Computed values

With r²SCAN, we obtain for an O atom (bonded to 1 In, 2 Ga and 1 Zn; 3.11 Å from the defect) at an O vacancy (charge 0; the missing O was bonded to 3 In and 1 Ga; nearest metals In at 1.9 Å, In at 2.0 Å, In at 2.5 Å, Ga at 2.5 Å and Ga at 2.9 Å) in InGaZnO4 with an amorphous structure (remark: not checked against measurements; a learned potential made the glass; with the core hole its sign may differ) an initial-state O 1s binding-energy shift (relative to its element's mean in the defect-free film) of 0.91 eV and an initial-state O 1s binding-energy shift (relative to the same atom without the defect) of -0.08 eV.